DFT results

r2SCAN meta-GGA run on CdSn5S6 (space group C2/m) finished: ρ = 5.135 g/cm^3, mean NN distance = 2.751 Å, cell length a = 7.110 Å, unit-cell parameter b = 12.13 Å, c-axis lattice parameter = 7.132 Å, interaxial angle β in the conventional cell = 109.2 degrees